1. gaseous HfI4⁻, doublet, anion of: hafnium tetraiodide: ωB97X-D3(BJ) Hirshfeld charge on Hf 0.21 e, Hirshfeld (stockholder) charge of each I atom -0.30 e, Hf Hirshfeld spin population 0.79, Hirshfeld ρs per I atom 0.05